PBE gives monoclinic Ag$_{2}$CaO$_{2}$ (C2/c) (constrained to the Ag$_{2}$PbO$_{2}$ lattice) a theoretical band gap of 1.3 eV.